Computed values

* Nb2Co3Sn (P63/mmc): PBEsol elastic stiffness constant C<sub>33</sub> 360.6 GPa, elastic stiffness constant C<sub>44</sub> 61.52 GPa, Poisson's ratio (Voigt–Reuss–Hill average) 0.337, longitudinal sound velocity v<sub>l</sub> (polycrystalline) 5.837 km s⁻¹, transverse elastic wave velocity in the polycrystal 2.896 km s⁻¹, elastic Debye temperature θ<sub>D</sub> 402.6 K